Computed values

formula & space group & method & K_0 [GPa] \\
\hline
Ti2VAl & Cmcm & r2SCAN & 119 \\
antiperovskite Ba3OSn & Pm-3m, no. 221 & r2SCAN+rVV10 & 43 \\